First-principles data

Calculations on Rh(111) surface alloy with 25 at.% Al in the outermost layer with GGA-PBEsol (remark: the added element's arrangement is assumed) yield a first moment of the d-projected DOS of top-layer Rh, relative to the Fermi level of -1.73 eV.